Computed values

- CaSbO2Br (P21/m): r2SCANh ΔE_f -2.16 eV per atom
- SrGaO(BO3) (R3): HSE06 ΔE_f -2.53 eV per atom
- Mn4SnTe5 (I4/mmm): r2SCAN+rVV10 ρ_calc 5.44 g/cc, formation energy with respect to competing phases 62 meV/atom, E_coh 3.43 eV per atom, N(E_F) 0.23 per eV per atom
- Ba2YWO6 (Fm-3m): r2SCAN (remark: the magnetic order is undecided) net spin moment 0.00 μB/atom
- FeRuO4 (P21/c): r2SCAN+U G-modulus 97 GPa, elastic modulus (E) 252 GPa
- vacancy-ordered double perovskite Cs2SnBr6 (Fm-3m): r2SCAN+rVV10 volume per atom 34.8 Å3/atom
- Tl3Hg2Sc2F11 (C2/m), no spin: r2SCAN+rVV10 volume per atom 18.5 Å3/atom
- Sr5Br8 (P4/n): r2SCAN ρ_calc 3.95 g/cc, formation energy with respect to competing phases 69 meV/atom, E_coh 3.67 eV per atom, N(E_F) 0.17 per eV per atom
- CH3NH3Br2 (P-1): r2SCAN+D4 volume per atom 13.9 Å3/atom
- LaTaO4 (P2/c): r2SCAN ΔE_f -3.52 eV per atom
- Fe3Mo5N8 (R3m): r2SCAN volume per atom 9.8 Å3/atom
- NaCaBi (P63/mmc): PBE calculated band gap 0.00 eV
- Co2AsO6 (Pnn2): r2SCAN+U formation energy with respect to competing phases 78 meV/atom
- NaVO3 (P4mm): r2SCAN ρ_calc 3.49 g/cc, formation energy with respect to competing phases 76 meV/atom, E_coh 5.28 eV per atom [measured: NaVO3 (β, metamunirite, Pnma): density 2.877 g/cm³ (synthetic, specific gravity)]
- BaSrSbCl (Pnma): r2SCAN+rVV10 net spin moment 0.00 μB/atom
- Ba3MoO6 (P2_1/c): r2SCAN ρ_calc 5.94 g/cc, formation energy with respect to competing phases 23 meV/atom, E_coh 5.67 eV per atom
- Ti2PtH2 (I4/mmm): rev-vdW-DF2 net spin moment 0.00 μB/atom
- KC3F (P-3m1): r2SCAN+rVV10 B_0 77 GPa
- Ca2ZnBi2 (Pmc2_1): r2SCAN+rVV10 ρ_calc 6.49 g/cc, formation energy with respect to competing phases 23 meV/atom, E_coh 3.01 eV per atom, N(E_F) 0.04 per eV per atom
- U3CS (Cmcm): r2SCAN first-step iron uptake by weight of starting material 62.6 %
- AlB3O6 (P2_1/c): r2SCAN+rVV10 ΔE_f -2.74 eV per atom
- SiP2H2 (Fdd2): HSE06 calculated band gap 2.36 eV
- Ti7F27 (R-3): r2SCAN+U (remark: the magnetic order is undecided) net spin moment 0.03 μB/atom
- AcMnGe (P4/nmm): PBEsol with spin-orbit coupling, self-consistent MAE per unit volume K from self-consistent PBEsol calculations 5.79 MJ/m³, magnetic anisotropy energy per magnetic site calculated self-consistently with PBEsol 2.729 meV